Simulation summary

We ran PET-OMat-S (machine-learned potential) on the (110) surface of SnPbS2 [P4/mmm] (5.8 Å film) and found that its surface energy σ is 0.0 J/m2. We ran BLYP on the (11-20) surface of Ga3PAsSb [P3m1] (6.1 Å film) (remark: doubtful: it includes the strain energy of another functional's geometry) and found that its surface energy σ is 0.4 J/m2. We ran PBE on ilmenite-type magnesium metastannate (0001) [R-3, rhombohedral] (18.6 Å slab) (remark: doubtful: it includes the strain energy of another functional's geometry) and found that its surface energy σ is 1.0 J/m2. In experiments on Cu (Fm-3m), the mean surface energy is 1.78 J/m². We ran PBE on fcc copper (111) (10.3 Å slab) (remark: doubtful: it includes the strain energy of another functional's geometry) and found that its surface energy σ is 1.3 J/m2. When the (010) surface of AlNbO4 [Pnc2] (9.2 Å film) is calculated with r2SCAN (remark: doubtful: it includes the strain energy of another functional's geometry), the surface energy σ is 2.0 J/m2. We ran PBE on orthorhombic platinum monosilicide (010) [Pnma, orthorhombic] (3.6 Å slab) (remark: doubtful: it includes the strain energy of another functional's geometry) and found that its surface energy σ is 1.1 J/m2. When trigonal Co<sub>2</sub>Ni (0001) [P-3m1, trigonal] (18.0 Å slab) is calculated with SevenNet-0 (machine-learned potential), the surface energy σ is 1.8 J/m2. We ran r2SCAN on orthorhombic ordered Zr<sub>1.5</sub>Ti<sub>0.5</sub>N (010) [Amm2, orthorhombic] (3.8 Å slab) and found that its surface energy σ is 2.3 J/m2.